Calculated properties

Formula; Space group; System; Theory; Remark; Formation energy E_f [eV]
cadmium telluride; -; neutral tellurium vacancy, supercell of 32 atoms, under cadmium-rich conditions; MACE-MPA-0+D3(BJ) (machine-learned potential); -; 1.7
PtHg2GaPb2; R-3m; neutral platinum vacancy, 24-atom host supercell, chemical potentials taken from the elemental phases; DFT-PBE; -; 0.9
W3MoO12; Pmm2; neutral H interstitial, 32-atom cell, from the pure elements; DFT-PBE; doubtful: the cells may differ in a second way, such as a distortion that only some of them made, so their differences needn't come from the stated change; 2.4
copper ditelluride; Pa-3; neutral tellurium vacancy, supercell of 24 atoms, under tellurium-rich conditions; optB88-vdW; doubtful: it includes the strain energy of another functional's geometry; 0.6
ordered Ga0.25Sc0.75N; P-43m; neutral scandium vacancy, 32-atom host supercell, chemical potentials taken from the elemental phases; DFT-PBE; doubtful: it includes the strain energy of another functional's geometry; 9.2
bismuth arsenide; R3m; neutral antisite bismuth on the arsenic sublattice, supercell of 32 atoms, under arsenic-rich conditions; LAK; doubtful: it includes the strain energy of another functional's geometry; 0.6
ScZnInO4; R3m; neutral O vacancy (next to 1 Sc and 3 Zn), 28-atom cell, from the pure elements; DFT (LDA); doubtful: it includes the strain energy of another functional's geometry; 5.1
Ba3P4; Cc; neutral H interstitial, 28-atom cell, P-rich; DFT-PBE; -; 0.6
Mo2SSeTe2; Cm; neutral sulfur vacancy (site 2 of 2), 24-atom host supercell, chemical potentials taken from the elemental phases; DFT-r2SCAN; doubtful: it includes the strain energy of another functional's geometry; 3.5
hafnium; Fm-3m; neutral hafnium self-interstitial, 27-atom host supercell, chemical potentials taken from the elemental phases; MACE-MPA-0 (machine-learned potential); -; 4.3
Ga3PAsSb; P3m1; neutral antisite phosphorus on the gallium sublattice (next to 1 P and 3 Sb), 24-atom host supercell, chemical potentials taken from the elemental phases; DFT-r2SCAN; doubtful: it includes the strain energy of another functional's geometry; 2.0
ordered WGe0.75Si1.25; Amm2; neutral antisite silicon on the tungsten sublattice (next to 2 Ge and 8 Si), 24-atom host supercell, chemical potentials taken from the elemental phases; rev-vdW-DF2; -; 4.2
C15 MgCu2; -; neutral copper vacancy, supercell of 24 atoms, under copper-rich conditions; DFT-PBE; -; 1.1
nickel ditelluride; Pa-3; neutral nickel vacancy, supercell of 24 atoms, under tellurium-rich conditions; DFT-r2SCAN; doubtful: it includes the strain energy of another functional's geometry; 0.2
NbZr3O8; Pmm2; neutral oxygen vacancy (site 3 of 6), 24-atom host supercell, chemical potentials taken from the elemental phases; DFT-PBE; -; 5.0
Sc4C3N; Pm-3m; neutral C vacancy, 32-atom cell, from the pure elements; DFT-PBE; doubtful: it includes the strain energy of another functional's geometry; -1.7